monoclinic ScGa₂O₄ in C2/m | HSE06 hybrid DFT | calculated least direct gap 4.46 eV | density 4.14 g/cm³
trigonal Mn₂Be₆SnAs₆ in P3̄1m | HSE06 hybrid DFT | calculated least direct gap 0.60 eV
tetragonal CsAl₃GeSb₂ in P4₂/mmc | HSE06 hybrid DFT | calculated least direct gap 0.54 eV | density 4.17 g/cm³
cubic gadolinium tungstate (Gd₂W₃O₁₂) in P2₁3 | HSE06 hybrid DFT | calculated least direct gap 6.32 eV | density 4.43 g/cm³ | energy above competing phases -49 meV/atom [observed: Gd2W3O12 (C2/c): density 7470 kg/m³]